Simulation summary

DFT (PBEsol) predicts that RuPtAgAl [#216] has a volume of 14.6 Å³/atom.